Calculated properties

B2S2Se2W (space group #156) (carriers: holes) was studied in PBEsol, with HSE06's band energies, where its hole mobility from full matrix elements, along the best axis equals 910 cm²/(V s), its hole mobility in the basal plane equals 910 cm²/(V s), its hole mobility along c, where the crystal is tetragonal, trigonal or hexagonal equals 22 cm²/(V s), its weighted hole mobility, the mobility times the density-of-states mass to the power 3/2 equals 650 cm²/(V s), its momentum relaxation time of holes equals 240 fs and its size of the Seebeck coefficient with 10¹⁸ holes per cm³, by that model equals 440 μV/K.